DFT results

cubic Y2O3 [No. 206], nickel replacing yttrium, 6-fold O-coordinated Y site, mean distance 2.28 Å, total magnetic moment 1 μB for q = +2 and 0 μB for q = +1, metastable configuration for q = +2 | HSE06 (remark: the same atoms are lower as another defect; from an extrapolated curve; such barriers missed their lab check, and real ones can be far lower) | Eb,n (classical, CC diagram, q = +2 before capture) 1.94 eV